First-principles data

Within PBE, a neutral Ge-on-C antisite (site 2 of 5) in GeSi5C5Sn (P3m1) (36-atom cell) is found to have a density of states N(E) averaged over approximately E<sub>F</sub> ± 0.4 eV of 0.153 states/eV per atom.